{"compound": "CuAl11(100) surface", "space_group": "C2/m", "system": "film thickness 14.5 Å", "method": "DFT-r2SCAN", "surface formation energy [J m⁻²]": 0.9}
{"compound": "Zr2PdGe2", "space_group": "P4/mbm", "system": "(100) surface, 6.6 Å film", "method": "SevenNet-l3i5 (machine-learned potential)", "surface formation energy [J m⁻²]": 1.5}
{"compound": "Pd3ZnIn2", "space_group": "P4/mmm", "system": "(101) surface, 12.0 Å film", "method": "DFT-r2SCAN", "surface formation energy [J m⁻²]": 1.3}
{"compound": "Ta5W4(110) surface", "space_group": "I4/mmm", "system": "film thickness 20.5 Å", "method": "HISS", "remark": "doubtful: it includes the strain energy of another functional's geometry", "surface formation energy [J m⁻²]": 3.2}
{"compound": "NiCu3(001) surface", "space_group": "Pmmn", "system": "film thickness 4.3 Å", "method": "EAM (force field)", "surface formation energy [J m⁻²]": 2.3}
{"compound": "Ba4AuAg2(110) surface", "space_group": "C2/m", "system": "film thickness 13.8 Å", "method": "HSEsol", "remark": "doubtful: it includes the strain energy of another functional's geometry", "surface formation energy [J m⁻²]": 0.5}
{"compound": "YNiGe2(001) surface", "space_group": "Cmcm", "system": "film thickness 8.3 Å", "method": "DFT-HSE06", "remark": "doubtful: it includes the strain energy of another functional's geometry", "surface formation energy [J m⁻²]": 1.1}
{"compound": "Ta8Ru(100) surface", "space_group": "I4/mmm", "system": "film thickness 9.7 Å", "method": "DFT-r2SCAN", "surface formation energy [J m⁻²]": 3.1}